Calculated properties

At the r2SCAN+rVV10 level, HoAuSn (100) [F-43m]/AgCd2GaS4 (100) [Pmn21] shows a work of separation of 1.56 J/m², a shortest distance across of 2.63 Å and an interface dipole of -0.68 eV.
At the r²SCAN level, crystalline Al3Re on amorphous HfO2 (remark: a learned potential made the glass) shows a work function of the parted electrode of 4.208 eV and a unrelaxed work of separation of 2.509 J/m².
According to r2SCAN+rVV10, hafnium disulfide (0001) [P-3m1]/gallium antimonide (110) [F-43m] has a work of separation of 0.23 J/m², a shortest distance across of 3.49 Å and an interface dipole of 0.70 eV.
At the r2SCAN+rVV10 with HSE06 band edges level, an indium niobate (110) [P2/c]/indium fluoride (10-14) [R-3c] stack shows a valence offset (film less substrate) of 1.42 eV and a conduction offset (film less substrate) of -0.15 eV.
According to r2SCAN+rVV10, P-3m1 La2O3(01-11), distorted by relaxation, on Pm-3m FeCo(110) (remark: an idealized interface; this method failed its lab check) has an inverse interface capacitance with relaxed ions of 0.0 m²/F and an added equivalent oxide thickness with relaxed ions of 0.0 Å.
At the r²SCAN level, B substituting for Ga or In at the In0.5Ga0.5As/InP(001) interface (1.43 x 10^14 cm^-2) shows a segregation energy (from the interior of InP) of -0.11 eV, a segregation energy (from the interior of In0.5Ga0.5As) of -0.17 eV, a partition energy (inside In0.5Ga0.5As less inside InP) of 0.06 eV and a shift of the band offsets (In0.5Ga0.5As less InP) of 0.00 eV.
At the r2SCAN+rVV10 level, hafnium disulfide (0001) [P-3m1]/zinc orthostannate (101) [Imma] [spinel (111)] shows a work of separation of 0.62 J/m², a shortest distance across of 2.19 Å and an interface dipole of 0.27 eV.
According to r2SCAN with HSE06 band edges, cadmium deposited on amorphous hafnium oxide (remark: a learned potential made the glass; doubtful) has a hole barrier of 4.003 eV.
At the r²SCAN level, crystalline Hf3Mo deposited on amorphous zirconia, with 7 O/nm² at the interface (remark: a learned potential made the glass; this method failed its lab check) shows an effective work function of 3.523 eV.
At the a dielectric-dependent hybrid with spin–orbit coupling level, a BiSc0.5Y0.5O3/La0.5Bi0.5Sc0.5Y0.5O3 heterostructure, coherently strained to (001)-oriented BiSc0.5Y0.5O3 shows a hole barrier from the first layer into the second of 0.140 eV, a computed first layer's gap of 3.568 eV and a computed second layer's gap of 3.985 eV.
At the r2SCAN+rVV10 level, P-31m Ta2N(0001) on P41212 TeO2(100) (remark: this method failed a lab check: work of separation) shows a work of separation of 5.49 J/m².
According to r2SCAN+rVV10, rhenium (0001) in contact with Hf-terminated orthorhombic perovskite-structured strontium hafnate (101) has a spacing of 1.97 Å.
According to r2SCAN+rVV10 with HSE06 band edges, an aluminum arsenide (100) [F-43m]/PZT 50/50 (110) [I4mm] [perovskite (100)] stack has a valence offset (film less substrate) of 2.19 eV.
According to r²SCAN, P substituting for Ge or Si at the Si0.5Ge0.5/Si(110) heterointerface (1.19 x 10^14 cm^-2) (remark: the alloy is an ordered stand-in) has an energy relative to the main interface site (in place of Si, in the interior of Si0.5Ge0.5) of 0.08 eV.
According to r2SCAN+rVV10 with HSE06 band edges, Pd(001) on MgTiO3(10−14) (ilmenite structure) has an electron barrier of 1.78 eV.
According to r²SCAN, aluminum deposited on amorphous hafnium oxide (remark: a learned potential made the glass) has a work function of the parted electrode of 4.148 eV and a unrelaxed work of separation of 2.014 J/m².
According to r²SCAN, the amorphous SiO2/largely crystalline HfO2 stack with an Ra–Th oxide layer, 50% Ra and 50% Th (remark: a learned potential made the glass) has a threshold shift of -0.759 V, an added thickness of 3.520 Å and an energy per cation from its crystalline oxide of -0.339 eV.
At the r²SCAN level, crystalline Mo3Ti deposited on amorphous alumina, with 4.5 O/nm² at the interface (remark: a learned potential made the glass) shows a work function of the parted electrode of 4.976 eV and a unrelaxed work of separation of 2.012 J/m².
At the r2SCAN+rVV10 level, Re(0001) on N-ended Ta2N(11−21) (ε-Fe2N structure) shows a work of separation of 3.61 J/m², a work of adhesion (at most twice the metal's surface energy) of 3.61 J/m², a contact angle of 83 degrees and a spacing of 1.39 Å.
According to r2SCAN with HSE06 band edges, zinc oxide (10-10) with a Zr2Ag overlayer (remark: this method failed its lab check) has an electron barrier of -0.35 eV and a hole barrier of 2.85 eV.
According to r²SCAN, P_Si at the CaF2/Si(111) heterointerface (1.95 x 10^14 cm^-2) (remark: an idealized interface; this method failed its lab check) has a segregation energy (from the interior of Si) of -0.33 eV.
According to r2SCAN with HSE06 band edges, crystalline W3Hf deposited on amorphous zirconia, with 2 O/nm² at the interface (remark: a learned potential made the glass; doubtful) has a hole barrier of 3.917 eV.
At the HSE06 with spin–orbit coupling level, In0.125Al0.875N/AlN on Al0.625Ga0.375N(0001) shows an electron barrier from the first layer into the second of 0.819 eV, a computed first layer's gap of 4.438 eV and a computed second layer's gap of 5.426 eV.
At the r2SCAN+rVV10 level, I-42d CuInS2(103) on Pnma Cs2S(100) shows a work of separation of 0.79 J/m², a shortest distance across of 2.44 Å and an interface dipole of 3.31 eV.